Simulation summary

Task: estimate the PBEsol result for a (110) film of La2Sc (about 10 Å thick, with Ag for the outermost La).
Answer: calculated band gap 0.0 eV

Task: estimate the MS1 result for the (100) surface of LaFeCN [P4/nmm] (3.6 Å film) (remark: doubtful: it includes the strain energy of another functional's geometry).
Answer: surface energy 1.7 J/m²

Q: What does r2SCAN give for Ni_Cu⁰ (site 3 of 3) in Pt₂NiCu₅ [Pbam, no. 55] (32-atom simulation cell)?
A: The mean outward shift of the defect site's first shell of neighbours is -0.011 Å and the largest shift of a host atom is 0.022 Å.

Task: estimate the LDA (VWN) result for a (001)-oriented surface of gadolinium monophosphide [Fm3̄m, no. 225] (11.3 Å thin film).
Answer: net magnetic moment 3.5 μB per atom

Task: estimate the r2SCAN result for Y6MoSb2 [P-62m].
Answer: volume 28 Å³ per atom

Task: estimate the HISS result for the (100) surface of Y2Al3Si2 [C2/m] (19.8 Å film).
Answer: work function 3.7 eV

Q: What does PBEsol give for Pb_Mo (site 2 of 2) in Zn₃Mo₂O₉ [P2₁/m, no. 11] (1/4 substitution) (remark: doubtful: the moment doesn't fit the electron count, so bands are partly filled on this k-mesh)?
A: The net spin moment of the cell is 1.257 μB and the largest spin moment on one atom is 0.230 μB.

Task: estimate the PBEsol+DMFT result for BaNiO3 [P63mc].
Answer: largest lasting moment of a d shell in the paramagnet 0.025 μB and largest instantaneous moment of a d shell 1.183 μB

Task: estimate the PBEsol result for Al5P2As3 [C2].
Answer: hole mass (harmonic mean over directions) 0.281 m_e, shear modulus (Hill average) 41.93 GPa, Young's modulus (Hill average) 106.7 GPa, Poisson's ratio (Hill average) 0.272 and Vickers hardness (empirical estimate) 6.331 GPa

Q: What does r2SCAN give for Cd_Al (next to 10 Al and 3 Co) in Co₂Al₅ [P6₃/mmc, no. 194] (1/20 substitution)?
A: The substitution energy is 1.2 eV.

Q: What does MS0 give for a (112̄0)-oriented surface of HgGaSbTe [R3m, no. 160] (11.1 Å thin film) (remark: doubtful: it includes the strain energy of another functional's geometry)?
A: The surface energy is 0.3 J/m².

Q: What does r²SCAN+rVV10 give for Zn_Ga (site 4 of 4) in HgGa₄Sb₄Se [R3m, no. 160] (1/16 substitution) (remark: doubtful: it includes the strain energy of another functional's geometry)?
A: The substitution energy is 0.5 eV.

Task: estimate the rVV10 result for TiSn4S9Se [P1].
Answer: lattice constant a 3.704 Å, lattice constant b 6.920 Å and lattice constant c 14.21 Å

Task: estimate the rMS-RPBEl result for Vac_Zr⁰ in Sc₂PbZrO₆ [R3, no. 146] (70-atom simulation cell, with respect to the elemental phases) (remark: doubtful: it includes the strain energy of another functional's geometry).
Answer: formation energy 11.6 eV

Task: estimate the HSE06 result for a (100)-oriented surface of La₂Cu₂Ga [Immm, no. 71] (6.4 Å thin film) (remark: doubtful: it includes the strain energy of another functional's geometry).
Answer: surface energy 1.0 J/m²

Q: What does PBEsol give for Nb_Zr in Zr₃InC [Pm3̄m, no. 221] (16.7% Nb doping)?
A: The density of states within about 0.4 eV of the Fermi level is 0.585 states/eV per atom.

Task: estimate the PBEsol result for Sc₆As₂S [C2/m, no. 12].
Answer: lowest optical phonon at the zone centre (negative if imaginary) 105.9 cm⁻¹

Task: estimate the r2SCAN result for Zn_La⁰ in La₂Zn₃GaGe₄ [P4̄m2, no. 115] (30-atom simulation cell).
Answer: density of states within about 0.4 eV of the Fermi level 0.271 states/eV per atom

Task: estimate the PBEsol result for Cs₂TaBr₃ClI₂ [Fmm2, no. 42].
Answer: formation energy -1.4 eV per atom

Task: estimate the r2SCAN result for a (101̄0)-oriented surface of Ni₆Zn₂Ge [P6̄2m, no. 189] (17.6 Å thin film).
Answer: work function 4.8 eV

Task: estimate the PBEsol result for a (001)-oriented surface of scheelite-type neodymium(III) arsenate (5.7 Å thin film).
Answer: electron affinity 5.3 eV

Q: What does r²SCAN+D3(BJ) give for a 2D form of LuSbI₆ [C2, no. 5] (3-layer slab)?
A: The cleavage energy is 0.2 J/m².

Task: estimate the r²SCAN+rVV10 result for TiNbMnRu [P4mm, no. 99].
Answer: density of states within about 0.2 eV of the Fermi level 0.286 states/eV per atom

Q: What does HSE06 give for Vac_Te⁰ (4-fold site) in Sr₂Bi₂O₂Te₃ [C2/m, no. 12] (27-atom simulation cell, with respect to the elemental phases) (remark: doubtful: it includes the strain energy of another functional's geometry)?
A: The formation energy is 1.8 eV.